Q: What does r2SCAN give for a 2D slab of Ge$_2$SSe (remark: doubtful: it relaxed to a cell whose proportions differ from the given one's by over 8%)?
A: The IP is 5.31 eV.

Task: estimate the rVV10 result for a 2D slab of GeSb$_2$Se$_4$ (remark: doubtful).
Answer: IP 5.74 eV

Q: What does HSE06@PBE give for a sheet of Bi2InSbTe6 (remark: doubtful)?
A: The IP is 5.34 eV.

Task: estimate the PBEsol+SOC result for a 2D slab of PbBi$_2$Te$_4$.
Answer: IP 5.29 eV

Task: estimate the HSEsol result for a 2D slab of ScInSb$_2$Te$_6$ (remark: doubtful).
Answer: IP 5.28 eV

Q: What does PBE+D3 give for a 2D slab of Al$_5$Ga$_3$Te$_4$Se$_4$ (biaxially strained in plane by +1.6%) (remark: doubtful)?
A: The IP is 5.31 eV.

Q: What does PW91 give for a 2D slab of LaCl$_3$?
A: The IP is 8.18 eV.

Q: What does RPBE give for a 2D slab of WMoS$_4$ (biaxially strained in plane by -0.75%)?
A: The IP is 5.64 eV.

Task: estimate the LDA result for a 2D slab of AsP.
Answer: IP 4.48 eV

Task: estimate the PBEsol result for a sheet of WMoTe4.
Answer: IP 4.85 eV

Q: What does LDA give for a 2D slab of WSeTe?
A: The IP is 5.10 eV.

Task: estimate the PBE result for a 2D slab of In$_4$Ga$_2$Se$_5$S (remark: doubtful).
Answer: IP 5.98 eV